Calculated properties

formula & system & functional & Wiberg bond order, La–carboxyl O (minimum) & highest La–O(carboxyl) Wiberg bond order & smallest WBI between La and a coordinated water molecule & largest La–water Wiberg bond order \\
\hline
[La(C$_2$O$_4$)$_2$(H$_2$O)$_4$]⁻ in aqueous solution & dodecahedral, singlet, ligand bound by 4 carboxyl O; ligand, in any protonation state: oxalate & ωB97M-V/SMD//B3LYP-D4 with no outer waters & 0.32 & 0.34 & 0.22 & 0.24 \\